DD-PBE0+SOC predicts that Al2B4N3As3 (Amm2, orthorhombic) has a theoretical VBM–CBM gap of 0.85 eV.

DFT-r2SCAN predicts that HfTiMo2O10 (P-1) (+1.6% uniaxial strain along [001]) has a cell volume per atom of 15.4 A^3/atom.